Calculated properties

According to r2SCAN+rVV10, Co2TaAs3 [No. 187] has a volume per atom of 15 Å³ per atom.
At the r²SCAN level, CuYCaO3 [No. 57] shows a total magnetic moment per atom of 0.0 μB per atom.
According to r2SCAN+U, InNiBaO4 [No. 4] has a total magnetic moment per atom of 0.0 μB per atom.
At the r2SCAN+rVV10 level, Ge3S5 [No. 166] shows a ρ of 4.03 g/cc, an E_compound − E_competing phases of 235 meV/atom, a cohesion energy of 3.58 eV/atom and an electronic density of states at the Fermi level N(E_F) of 0.23 per eV per atom.
According to r²SCAN, the (210) surface plane of InCo2Zr2 [No. 127] has a specific surface energy of 1.9 J/m2.
According to HSE, Lu6CdSnO12 [R3] has a calculated VBM–CBM gap of 4.8 eV.
According to r2SCAN+rVV10, MoOCl2 [Immm] has an E_form of -1.5 eV/atom. In the lab, MoOCl2 (C2/m) shows a formation enthalpy of -126 kcal/mol (298 K).
According to r²SCAN, Fe3Se4 [No. 12] has a ρ of 5.58 g/cc, a cohesion energy of 3.77 eV/atom and an electronic density of states at the Fermi level N(E_F) of 0.46 per eV per atom. As measured, it has a density of 6.52 g/cm³ (monoclinic, pseudo NiAs type, powder, 293 K, X-ray density from cell, neutron diffraction).